Simulation summary

We ran DFT (r2SCAN) on 4H-SiC [P63mc] and found that its r2SCAN electron-phonon coupling constant λ at a doping of 0.1 electrons per atom is 0.41, its α²F-weighted log-average phonon energy from r2SCAN with 0.1 excess electrons per atom is 49.4 meV, its anisotropic Tc at a doping of 0.1 electrons per atom (r2SCAN) is 2.4 K and its Tc at 0.1 e/atom electron doping (r2SCAN) is 2.5 K. In the lab, SiC (phase not stated) shows a superconducting temperature of 1.5 K (heavily aluminium-doped).